Calculated properties

| Compound | Case | Functional | Remark | Result |
|---|---|---|---|---|
| amorphous mixed oxide of indium, gallium and zinc in the atomic proportions 10:1:1 | In atom (bonded to 6 O; 3.98 Å from the defect) at interstitial H (charge -1; as H on metal; nearest metals Zn at 1.8 Å, In at 2.0 Å, In at 2.1 Å, Zn at 3.2 Å and In at 3.3 Å) | r2SCAN meta-GGA | not checked against measurements; a learned potential made the glass; usually not the lowest form at this charge; without the cell's charged background, about 0.2 eV higher per unit of positive charge; with the core hole its sign may differ | initial-state chemical shift of the In 1s binding energy from its mean in the defect-free film -0.12 eV; initial-state In 1s core-level binding energy shift relative to the same atom in the defect-free structure -0.03 eV |
| surface reaction RhCl(PF<sub>3</sub>)_ads → RhCl_ads + PF<sub>3</sub>_ads on Rh(111) with a N precoverage of 6.0 × 10¹⁴ atoms/cm² | cell cross-section 1.01 nm^2 | RPBE//rev-vdW-DF2 | the layer has a lower arrangement that the search missed | E<sub>TS</sub> − E<sub>IS</sub>, with the adsorbed reactant as initial state 1.45 eV; difference in gas-referenced transition-state energy between the covered and clean surfaces (covered − clean) 1.19 eV |
| B1 MgO | Li<sub>Mg</sub>, 1E20 defects/cc, defect charge -1, free-carrier scattering off | PBEsol (partly with r2SCAN force constants) + T-matrix and Boltzmann transport | the same calculation in r2SCAN missed its lab check on dopants that give free carriers; the defect's scattering is probably a little low | κ<sub>ph</sub> at 300 K for a 20 nm phonon-boundary scattering length 18.4 W/(m·K); κ<sub>ph</sub> at 300 K for a 100 nm phonon-boundary scattering length 30.0 W/(m·K); κ<sub>ph</sub> at 300 K for a 1000 nm phonon-boundary scattering length 40.6 W/(m·K) |
| the gas-phase dissociative ionization e⁻ + CH2FCH2 → CH2FCH + H⁺ + 2 e⁻ | parent molecule: 2-fluoroethyl radical | CCSD(T)//ωB97X-D3(BJ) | not checked against measurements; a ground state's spin is unsure | thermodynamic energy threshold E<sub>thr</sub> at 0 K 18.23 eV |